Simulation summary

With r2SCAN's bands fitted to HSE06's (with spin-orbit coupling), we obtain for copper cadmium gallium telluride (CuCd₂GaTe₄) (space group #82) (temperature: 300, bands: hse06, carriers: holes, doping: 19) a HSE06 band gap of the underlying bands, including spin–orbit coupling of 1.09 eV.
Calculations on NaGaO2 (space group Pna21) with r2SCAN's bands fitted to HSE06's (with spin-orbit coupling) yield a HSE06 band gap of the underlying bands, including spin–orbit coupling of 4.65 eV.
With r2SCAN's bands fitted to HSE06's (with spin-orbit coupling), we obtain for silver cadmium aluminum telluride (AgCdAlTe₃) (space group #8) a HSE06 band gap of the underlying bands, including spin–orbit coupling of 1.22 eV.
Calculations on monoclinic Cu2SiS3 (space group Cc) with r2SCAN's bands fitted to HSE06's (with spin-orbit coupling) yield a HSE06 band gap of the underlying bands, including spin–orbit coupling of 2.47 eV.
Calculations on ZnPtO3 (space group R-3) with r2SCAN's bands fitted to HSE06's (with spin-orbit coupling) yield a HSE06 band gap of the underlying bands, including spin–orbit coupling of 3.35 eV.
With r2SCAN's bands fitted to HSE06's (with spin-orbit coupling), we obtain for AgAlTe2 (space group I-42d) a HSE06 band gap of the underlying bands, including spin–orbit coupling of 1.94 eV.
With r2SCAN's bands fitted to HSE06's (with spin-orbit coupling), we obtain for ordered AgIn₀.₅Ga₀.₅Te₂ (space group #82) a HSE06 band gap of the underlying bands, including spin–orbit coupling of 1.07 eV.
With r2SCAN's bands fitted to HSE06's (with spin-orbit coupling), we obtain for Ge3 Li1 Sb1 Te5 (space group #160) a HSE06 band gap of the underlying bands, including spin–orbit coupling of 0.41 eV.